Computed values

[OFR2] As1 Sc1 Y1 (space group P4/nmm): average DOS within approximately ±0.2 eV of the Fermi level = 0.773 states/eV per atom
[LDA] La2O3-type diuranium trinitride, (0001) surface, 11.3 Å film: WF = 4.23 eV